First-principles data

Calculations on AuZn2Bi (P21/m, #11) with r²SCAN+rVV10 yield a mass density of 10.92 g/cm3, a formation energy ΔE_cp relative to the most competing phases of 25 meV atom⁻¹ and a DOS at the Fermi level of 0.21 per eV per atom.
With r2SCAN meta-GGA, we obtain for V3FeCoPd2Zn (P4mm, #99) a volume per atom of 13.2 A^3/atom.
With r2SCAN meta-GGA, we obtain for Cu2AgIn3 (P-4m2, #115) a net magnetization of 0.00 μB/atom.
With r²SCAN+D4, we obtain for Sb4As2Te3 (P-3m1, #164) a mass density of 6.37 g/cm3, a formation energy ΔE_cp relative to the most competing phases of 30 meV atom⁻¹ and a DOS at the Fermi level of 0.05 per eV per atom.
Calculations on Mn3Be3C (Fd-3m, #227) with r2SCAN meta-GGA yield a maximum atomic magnetic moment μ_max of 2.44 μB, a magnetization of 0.82 T, an absolute DOS spin polarization at E_F of 0.00 % and an energy change from FM to the most stable non-FM ordering of -16 meV per magnetic atom.
Calculations on KMgZnSbTe (Pnma, #62) (light: 638, lifetime: 1, gap: HSE06, bands: semilocal, shift: 0.62) with HSE06, with r²SCAN's spin-orbit correction and a shift set by hand (remark: with an input set by hand) yield a theoretical energy gap of the cell's light-absorbing material of 1.73 eV.
With r2SCAN meta-GGA, we obtain for TiFeZn2 (F-43m, #216) a shear modulus of 48 GPa and an elastic modulus (E) of 127 GPa.
With optB86b-vdW, we obtain for Bi2Ge3Te6 (R3m, #160) a mass density of 6.93 g/cm3, a formation energy ΔE_cp relative to the most competing phases of 31 meV atom⁻¹ and a DOS at the Fermi level of 0.13 per eV per atom. In the lab, Bi2Ge3Te6 (R3m) shows a density of 7.15 g/cm³ (directly measured density).